Computed values

compound & case & theory & vertical displacement of TiO$_2$ at 90.34 fs [Å] & vertical displacement of TiO$_2$ at 116.22 fs [Å] & vertical displacement of TiO$_2$ at 145.8 fs [Å] & vertical displacement of TiO$_2$ at 181.32 fs [Å] \\
\hline
initially bare TiN(100) slab with O in place of N at 2.8 per nm² & recoil ejection of TiO2 from the surface, Ti at z$_{top}$ − 0.22 Å (z$_{top}$ = highest atom), TiO$_2$ kicked as one unit along the outward normal with its shared ligands, bonded to the surface via 3 Ti-N and 8 O-Ti, A = 0.71 nm², T = 0 K, 16.18 eV recoil, single trajectory & r2SCAN molecular dynamics & 3.53 & 4.02 & 4.50 & 5.02 \\